Computed values

In experiments on Co (Fm-3m), the mean surface energy is 2.282 J/m² (high temperature, near melting point). PBEsol gives the (243) surface of Co (space group Fm-3m, No. 225) (miscut from (111), without reconstruction) (remark: not checked against measurements) a γ_surf of 2.8 J/m^2. r²SCAN on r²SCAN+rVV10 geometries predicts that a slab model of the tetragonal Hf0.5Zr0.5O2 (001) surface (P42/nmc, free-standing, 6 cation layers) (indices based on a 3.6 × 3.6 × 5.2 Å unit cell, layered Hf/Zr ordering, 4 adsorbed H2O per face, 26 Å² surface cell) (remark: the same calculation in r2SCAN+rVV10 missed its lab check; it may have no barrier to the lower form; only metastable) has a γ_surf (mean of both faces, relative to the crystal and free H2O at 0 K) of -0.8 J/m^2. r²SCAN on r²SCAN+rVV10 geometries predicts that an unsupported (100) thin film of fluorite-structured CeO2 (Fm-3m) with 6 cation layers (after adsorption of 1 HCl per 29 Å² on each of the two surfaces) (remark: not checked against measurements) has a γ_surf (mean of both faces, relative to the crystal and free HCl at 0 K) of 0.6 J/m^2, a ΔE relative to bulk Fm-3m fluorite and free HCl (0 K) of 178.1 meV per cation and an adsorption energy per HCl relative to the bare film (negative if favorable) of -2.007 eV.